Simulation summary

formula, case, functional, angle between the new bond and the bond to the leaving group [degrees]
first intermediate in the aqueous cleavage of the Si-Ge bond of Si(GeH3)(OH)2-GeH3 (a cluster model of SiGe) by HF with HCl, "3 further explicit waters, etchant at 1 mol/L, its parts already together, associative path; at this point: adduct", B3LYP-D4/C-PCM, 95